{"compound": "amorphous InGaZnO4 (cooled at 3 K/ps)", "system": "Ga atom (bonded to 4 O; 3.60 Å from the defect) at an O vacancy holding one H (charge -1; as H on metal; the missing O was bonded to 2 Ga and 1 Zn; nearest metals Zn at 1.4 Å, Ga at 1.4 Å, Ga at 2.0 Å, Zn at 3.4 Å and Zn at 3.7 Å)", "method": "HSE06 on r2SCAN geometries", "remark": "such values missed their lab check; a learned potential made the glass; it may ionize in a larger cell; metals trap two of the electrons, and in HSE06 such forms are almost never as stable as charge +1", "⁷¹Ga quadrupole coupling constant (C_Q) [MHz]": 31.2}